compound & system & functional & remark & result \\
\hline
transition state of the gas-phase ligand exchange Co(acac)2 + SiCl4 → Co(acac)Cl + SiCl3OC(CH3)(CHC(CH3)(O)) & quartet path, step 1 of 2; acac: acetylacetonate & ωB97X-D3(BJ) & - & magnitude of the imaginary vibrational frequency 99 cm^-1; q$_{Hirshfeld}$ (first reactant fragment) -0.03 e; sum of atomic spin populations over the first reactant 2.96 \\
reaction Ni(Cp)* → Ni* + (Cp)* on Al-terminated NiAl(100) & - & harmonic transition-state theory on optB88-vdW//rev-vdW-DF2 & the same calculation in rev-vdW-DF2 missed its lab check on barriers; a much lower path may exist; the saddle is mainly another motion than the bond's breaking & log₁₀ of the forward rate constant k$_{f}$ (s⁻¹) at 200 °C 3.3; log₁₀ of the forward rate constant k$_{f}$ (s⁻¹) at 300 °C 4.9; log₁₀ of the forward rate constant k$_{f}$ (s⁻¹) at 400 °C 6.0; 300 °C reverse rate constant per site at unit coverages, log10(k/s⁻¹) 4.0 \\
SiMe3(NMe2) adsorbed on bare tetragonal SrTiO3(001), TiO2-ended & coverage 0.83 per nm², intact & RPBE-D3//r2SCAN+rVV10 & not checked against measurements; the real surface's reconstruction is left out; at best metastable, as a reacted form is lower in r2SCAN+rVV10 & energy of adsorption, negative when adsorption is favorable -1.66 eV \\
clean amorphous Al$_{2}$O$_{3}$ & Cl atom (bonded to B, and to Al of the surface; one of 2 alike) of intact adsorbed BCl3, θ = 0.90 nm⁻² & HSE06 ΔSCF on r2SCAN+rVV10 geometries & its lab check passed, but had no case like this; one small patch, and a learned potential made the glass; at best metastable, as a reacted form is lower; a bond of the surface opens & E$_{B}$(Cl 2p3/2) (adsorbate-free surface E$_{vac}$ = 0, calibrated to one experimental line) 205.54 eV \\